[B3LYP-D4/C-PCM with no outer waters] FeI(H2O)5²⁺ (aq), spin-5/2 octahedral complex: iron–iodine bond length = 2.598 Å, shortest Fe–OH2 bond length = 2.073 Å, maximum Fe–O(water) bond length = 2.152 Å